Calculated properties

* TlAu3Ga2O6 (P63/mcm, No. 193): r2SCAN incompressibility 150 GPa
* Zn3GaAl3 (R-3, No. 148): r2SCAN incompressibility 86 GPa